Simulation summary

Within r2SCAN meta-GGA, NbNiPd2 intermetallic in Pmmn, No. 59 is found to have a mean interband ε2 from 800 to 2500 nm of 31.
Sc2VO5 (scandium vanadium oxide) in Pna21, No. 33 was studied in r2SCAN+U, where its effective density of valence states at 300 K equals 7.5e+20 per cm³, its distance to the next valence band of its spin equals 0.00 eV and its distance to the valence top of the other spin equals 1.68 eV.
SrGa2 intermetallic in Imma, No. 74 was studied in r2SCAN meta-GGA, where its colour CIELAB (L*) equals 81, its colour CIELAB (a*) equals -3, its colour CIELAB (b*) equals -4 and its colour CIELAB (C*) equals 5.
Within r2SCAN meta-GGA, AgGaO2 (silver gallium oxide) in I-42d, No. 122 is found to have a mean electron effective mass of 0.23 electron masses.
I2PaSe2 in C2/m, No. 12 was studied in r2SCAN+rVV10, where its magnetisation equals 0.065 T.
Within r2SCAN meta-GGA, Hf3Pd2ZnAl3 intermetallic in P-62m, No. 189 is found to have a plasma frequency of 3.04 eV, a rms Fermi velocity of 3.78 ×10⁵ m/s, a resistivity times mean free path of 21.1 ×10⁻¹⁶ Ω m², a lowest plasma frequency of 2.31 eV, a highest plasma frequency of 4.13 eV and a resistivity times mean free path along best axis of 12.6 ×10⁻¹⁶ Ω m².
ScInWO6 in P-31c was studied in HSE06 hybrid DFT, where its calculated least direct gap equals 4.22 eV, its calculated band gap with spin-orbit coupling equals 4.02 eV and its calculated least direct gap with spin-orbit coupling equals 4.20 eV.
RbZnScF6 (rubidium zinc scandium fluoride) in Imma, No. 74 was studied in r2SCAN meta-GGA, where its mean electron effective mass equals 0.59 electron masses.
Within r2SCAN meta-GGA, MnAl2Si (manganese aluminum silicide) in P63/mmc, No. 194 is found to have a unscreened plasma energy of free electrons of 3.08 eV, a lowest plasmon of 19.46 eV, a sunlight absorbed by an opaque piece of 56 %, a daylight through a 10 nm film of 40 % and a mean interband ε2 from 800 to 2500 nm of 20.
Within r2SCAN+U, SrCdMn2F8 (strontium cadmium manganese fluoride) in Cmmm, No. 65 is found to have a net magnetic moment of 0.00 μB per atom.
Within r2SCAN meta-GGA, the 99Ru Mössbauer resonance in Sc5Ru4Hg intermetallic in P4/mmm, No. 123 is found to have a mean isomer shift against Ru metal of -0.10 mm/s.
Within r2SCAN meta-GGA, Sr2AgSn3 intermetallic in Cm, No. 8 is found to have an electrons per atom (filled shells, Ag 4d) of 9.8, a band centre from the Fermi level (filled shells, Ag 4d) of -5.11 eV, an electrons per atom (filled shells, Sn 5s) of 1.6, a band centre from the Fermi level (filled shells, Sn 5s) of -7.46 eV, an electrons per atom (filled shells, Sn 5p) of 3.2 and a band centre from the Fermi level (filled shells, Sn 5p) of -2.60 eV.